Computed values

Task: estimate the transition-state theory on r2SCAN+rVV10 (no better than guessing on published processes) result for the initial uptake of bis(ethylcyclopentadienyl)ruthenium after the inhibitor methoxytrimethylsilane (100 Pa; a layer with a one-molecule gap in each cell wherever it stays) on pristine Ru(0001) compared with an amorphous Si$_{3}$N$_{4}$ surface carrying 4.3 NH$_{2}$ and 4.3 NH groups per nm² (p$_{precursor}$ = 10 Pa) (remark: this method missed its lab check on sticking probabilities; first steps on ideal surfaces, not a film's selectivity; one patch of a glass that a learned potential made; the slab has a lower form; this approach missed its lab check on selectivity; uptake on Ru(0001) is rough; uptake on Si3N4 is rough).
Answer: base-10 logarithm of the uptake rate on Ru(0001) relative to Si$_{3}$N$_{4}$ at 150 °C 24.0, base-10 logarithm of the uptake rate on Ru(0001) relative to Si$_{3}$N$_{4}$ at 250 °C 19.7 and base-10 logarithm of the uptake rate on Ru(0001) relative to Si$_{3}$N$_{4}$ at 350 °C 16.5